Simulation summary

formula	symmetry	case	functional	remark	N 1s XPS binding energy shift from the pristine host (initial-state approximation, one atom 1.1 Å away from the defect center) [eV]	N 1s XPS binding energy shift from the pristine host (initial-state approximation, one atom 1.9 Å away from the defect center) [eV]	N 1s XPS binding energy shift from the pristine host (initial-state approximation, one atom 2.3 Å away from the defect center) [eV]	N 1s XPS binding energy shift from the pristine host (initial-state approximation, one atom 2.4 Å away from the defect center) [eV]	N 1s binding energy shift from the defect-free crystal in the initial-state approximation, for one atom 2.8 Å from the defect centre (lower value of 2 site types at this distance) [eV]	initial-state N 1s core-level shift (CLS, binding-energy scale) from pristine bulk for one atom in the shell 2.8 Å from the defect center, higher in value of the shell's 2 site classes [eV]
beta-silicon nitride	#176	pair made of Ti incorporated on the Si sublattice and a H interstitial defect, in the q = +1 charge state	DFT (r2SCAN)	such values missed their lab check	1.70	0.43	0.57	1.08	0.30	0.81